{"formula": "BaPdO3", "sg": "P63mc", "case": "electrons", "xc": "r2SCAN+SOC", "max. power factor/τ (T = 300 K) [×10¹⁰ W/(m K² s)]": 18, "max. power factor/τ (T = 600 K) [×10¹⁰ W/(m K² s)]": 28, "max. power factor/τ (T = 900 K) [×10¹⁰ W/(m K² s)]": 30}
{"formula": "LiBaAlF6", "sg": "P2_1/c, monoclinic", "case": "holes", "xc": "HSE06+SOC", "remark": "The holes are so heavy that they may hop rather than move in bands, which the calculation assumes", "max. power factor/τ (T = 300 K) [×10¹⁰ W/(m K² s)]": 3.4, "max. power factor/τ (T = 600 K) [×10¹⁰ W/(m K² s)]": 3.7, "max. power factor/τ (T = 900 K) [×10¹⁰ W/(m K² s)]": 3.8}
{"formula": "BaSr(SeO3)2", "sg": "R-3, rhombohedral", "case": "holes", "xc": "HSE06+SOC", "max. power factor/τ (T = 300 K) [×10¹⁰ W/(m K² s)]": 8.0, "max. power factor/τ (T = 600 K) [×10¹⁰ W/(m K² s)]": 17, "max. power factor/τ (T = 900 K) [×10¹⁰ W/(m K² s)]": 21}
{"formula": "Ag2In2SeS3", "sg": "C2, monoclinic", "case": "holes", "xc": "r2SCAN+SOC", "remark": "The undoped crystal's own electrons and holes change the coefficient by 10 μV/K or more up to 10¹⁹ per cm³ at 900 K, and the second set's often at heavier doping and lower temperature too. Those values hang on the gap, and on giving electrons and holes the same relaxation time. r2SCAN usually makes a gap too narrow. HSE06 gives these bands a gap of 1.36 eV", "max. power factor/τ (T = 300 K) [×10¹⁰ W/(m K² s)]": 10, "max. power factor/τ (T = 600 K) [×10¹⁰ W/(m K² s)]": 30, "max. power factor/τ (T = 900 K) [×10¹⁰ W/(m K² s)]": 46}
{"formula": "Cs2PdI2Br4", "sg": "I4/mmm", "case": "electrons", "xc": "HSE06+SOC", "max. power factor/τ (T = 300 K) [×10¹⁰ W/(m K² s)]": 16, "max. power factor/τ (T = 600 K) [×10¹⁰ W/(m K² s)]": 45, "max. power factor/τ (T = 900 K) [×10¹⁰ W/(m K² s)]": 71}
{"formula": "double perovskite Ba2MgUO6", "case": "electrons", "xc": "HSE06+SOC", "remark": "The electrons are so heavy that they may hop rather than move in bands, which the calculation assumes", "max. power factor/τ (T = 300 K) [×10¹⁰ W/(m K² s)]": 0.32, "max. power factor/τ (T = 600 K) [×10¹⁰ W/(m K² s)]": 0.16, "max. power factor/τ (T = 900 K) [×10¹⁰ W/(m K² s)]": 0.11}
{"formula": "BaPd2P4", "sg": "I4/mmm, tetragonal", "case": "holes", "xc": "r2SCAN+SOC", "remark": "The undoped crystal's own electrons and holes change the coefficient by 10 μV/K or more up to 10²¹ per cm³ at 300 K, up to 10²¹ at 600 K and up to 10²¹ at 900 K, and the second set's often at heavier doping and lower temperature too. Those values hang on the overlap, and on giving electrons and holes the same relaxation time. r2SCAN can close a real gap. HSE06 gives these bands no gap", "max. power factor/τ (T = 300 K) [×10¹⁰ W/(m K² s)]": 8.7, "max. power factor/τ (T = 600 K) [×10¹⁰ W/(m K² s)]": 20, "max. power factor/τ (T = 900 K) [×10¹⁰ W/(m K² s)]": 26}
{"formula": "MgHg2CdTe4", "sg": "I-42m, tetragonal", "case": "electrons", "xc": "HSE06+SOC", "maximum PF/τ at 600 K with a Seebeck coefficient of at least 100 μV/K in magnitude [×10¹⁰ W/(m K² s)]": 3.0, "maximum PF/τ at 900 K with a Seebeck coefficient of at least 100 μV/K in magnitude [×10¹⁰ W/(m K² s)]": 5.8}
{"formula": "Sr3Nb2O8", "sg": "R-3m, rhombohedral", "case": "electrons", "xc": "HSE06+SOC", "maximum PF/τ at 600 K with a Seebeck coefficient of at least 100 μV/K in magnitude [×10¹⁰ W/(m K² s)]": 8.0}
{"formula": "ZrTiO4", "sg": "P1", "case": "electrons", "xc": "r2SCAN+SOC", "remark": "The electrons are so heavy that they may hop rather than move in bands, which the calculation assumes", "max. power factor/τ (T = 300 K) [×10¹⁰ W/(m K² s)]": 6.8, "max. power factor/τ (T = 600 K) [×10¹⁰ W/(m K² s)]": 8.5, "max. power factor/τ (T = 900 K) [×10¹⁰ W/(m K² s)]": 9.5}
{"formula": "Cu2SiO3", "sg": "Cmc2_1, orthorhombic", "case": "electrons", "xc": "HSE06+SOC", "max. power factor/τ (T = 300 K) [×10¹⁰ W/(m K² s)]": 3.9, "max. power factor/τ (T = 600 K) [×10¹⁰ W/(m K² s)]": 10, "max. power factor/τ (T = 900 K) [×10¹⁰ W/(m K² s)]": 18}
{"formula": "LiBeSb", "sg": "P6_3mc, hexagonal", "case": "holes", "xc": "HSE06+SOC", "max. power factor/τ (T = 300 K) [×10¹⁰ W/(m K² s)]": 4.0, "max. power factor/τ (T = 600 K) [×10¹⁰ W/(m K² s)]": 12, "max. power factor/τ (T = 900 K) [×10¹⁰ W/(m K² s)]": 22}
{"formula": "ZnAu2(CN)8·8H2O", "sg": "P-1, triclinic", "case": "holes", "xc": "HSE06+SOC", "remark": "The holes are so heavy that they may hop rather than move in bands, which the calculation assumes", "max. power factor/τ (T = 300 K) [×10¹⁰ W/(m K² s)]": 1.5, "max. power factor/τ (T = 600 K) [×10¹⁰ W/(m K² s)]": 0.91, "max. power factor/τ (T = 900 K) [×10¹⁰ W/(m K² s)]": 0.67}
{"formula": "Sr2Hf3O8", "sg": "C2/m, monoclinic", "case": "holes", "xc": "r2SCAN+SOC", "max. power factor/τ (T = 300 K) [×10¹⁰ W/(m K² s)]": 11, "max. power factor/τ (T = 600 K) [×10¹⁰ W/(m K² s)]": 16, "max. power factor/τ (T = 900 K) [×10¹⁰ W/(m K² s)]": 18}
{"formula": "Cu2BeSiTe4", "sg": "I-42m, tetragonal", "case": "electrons", "xc": "r2SCAN+SOC", "remark": "The undoped crystal's own electrons and holes change the coefficient by 10 μV/K or more up to 10¹⁸ per cm³ at 300 K, up to 10¹⁹ at 600 K and up to 10²⁰ at 900 K, and the second set's often at heavier doping and lower temperature too. Those values hang on the gap, and on giving electrons and holes the same relaxation time. r2SCAN usually makes a gap too narrow. HSE06 gives these bands a gap of 0.64 eV", "maximum PF/τ at room temperature with a Seebeck coefficient of at least 100 μV/K in magnitude [×10¹⁰ W/(m K² s)]": 4.3, "maximum PF/τ at 600 K with a Seebeck coefficient of at least 100 μV/K in magnitude [×10¹⁰ W/(m K² s)]": 17}
{"formula": "Mg(BF4)2", "sg": "C2/m, monoclinic", "case": "electrons", "xc": "r2SCAN+SOC", "max. power factor/τ (T = 300 K) [×10¹⁰ W/(m K² s)]": 3.3, "max. power factor/τ (T = 600 K) [×10¹⁰ W/(m K² s)]": 9.3, "max. power factor/τ (T = 900 K) [×10¹⁰ W/(m K² s)]": 17}
{"formula": "Sr2PtTiO6", "sg": "I4/m, tetragonal", "case": "electrons", "xc": "r2SCAN+SOC", "remark": "The undoped crystal's own electrons and holes change the coefficient by 10 μV/K or more up to 10¹⁸ per cm³ at 900 K, and the second set's often at heavier doping and lower temperature too. Those values hang on the gap, and on giving electrons and holes the same relaxation time. r2SCAN usually makes a gap too narrow. HSE06 gives these bands a gap of 2.48 eV", "max. power factor/τ (T = 300 K) [×10¹⁰ W/(m K² s)]": 20, "max. power factor/τ (T = 600 K) [×10¹⁰ W/(m K² s)]": 55, "max. power factor/τ (T = 900 K) [×10¹⁰ W/(m K² s)]": 88}
{"formula": "CsClO3", "sg": "R3m", "case": "electrons", "xc": "HSE06+SOC", "max. power factor/τ (T = 300 K) [×10¹⁰ W/(m K² s)]": 9.6, "max. power factor/τ (T = 600 K) [×10¹⁰ W/(m K² s)]": 28, "max. power factor/τ (T = 900 K) [×10¹⁰ W/(m K² s)]": 51}
{"formula": "SrTa2O6", "sg": "C2/m, monoclinic", "case": "electrons", "xc": "HSE06+SOC", "max. power factor/τ (T = 300 K) [×10¹⁰ W/(m K² s)]": 13, "max. power factor/τ (T = 600 K) [×10¹⁰ W/(m K² s)]": 34, "max. power factor/τ (T = 900 K) [×10¹⁰ W/(m K² s)]": 44}
{"formula": "MgTiNi2Sb2", "sg": "I-42d, tetragonal", "case": "electrons", "xc": "r2SCAN+SOC", "remark": "The undoped crystal's own electrons and holes change the coefficient by 10 μV/K or more up to 10¹⁹ per cm³ at 600 K and up to 10²⁰ at 900 K, and the second set's often at heavier doping and lower temperature too. Those values, of which some even have their sign reversed, hang on the gap, and on giving electrons and holes the same relaxation time. HSE06 gives these bands a gap of 0.54 eV", "max. power factor/τ (T = 300 K) [×10¹⁰ W/(m K² s)]": 12, "max. power factor/τ (T = 600 K) [×10¹⁰ W/(m K² s)]": 32, "max. power factor/τ (T = 900 K) [×10¹⁰ W/(m K² s)]": 50}
{"formula": "K2AgP", "sg": "Cmcm", "case": "electrons", "xc": "r2SCAN+SOC", "maximum PF/τ at room temperature with a Seebeck coefficient of at least 100 μV/K in magnitude [×10¹⁰ W/(m K² s)]": 3.7, "maximum PF/τ at 600 K with a Seebeck coefficient of at least 100 μV/K in magnitude [×10¹⁰ W/(m K² s)]": 11, "maximum PF/τ at 900 K with a Seebeck coefficient of at least 100 μV/K in magnitude [×10¹⁰ W/(m K² s)]": 25}
{"formula": "AgAuF6", "sg": "R-3, rhombohedral", "case": "holes", "xc": "HSE06+SOC", "max. power factor/τ (T = 300 K) [×10¹⁰ W/(m K² s)]": 67, "max. power factor/τ (T = 600 K) [×10¹⁰ W/(m K² s)]": 120, "max. power factor/τ (T = 900 K) [×10¹⁰ W/(m K² s)]": 140}
{"formula": "CaSiF6", "sg": "Fm-3m, cubic", "case": "holes", "xc": "HSE06+SOC", "remark": "The holes are so heavy that they may hop rather than move in bands, which the calculation assumes", "max. power factor/τ (T = 300 K) [×10¹⁰ W/(m K² s)]": 27, "max. power factor/τ (T = 600 K) [×10¹⁰ W/(m K² s)]": 30, "max. power factor/τ (T = 900 K) [×10¹⁰ W/(m K² s)]": 28}
{"formula": "AlSiP", "sg": "R3m", "case": "holes", "xc": "r2SCAN+SOC", "max. power factor/τ (T = 300 K) [×10¹⁰ W/(m K² s)]": 8.3, "max. power factor/τ (T = 600 K) [×10¹⁰ W/(m K² s)]": 20, "max. power factor/τ (T = 900 K) [×10¹⁰ W/(m K² s)]": 34}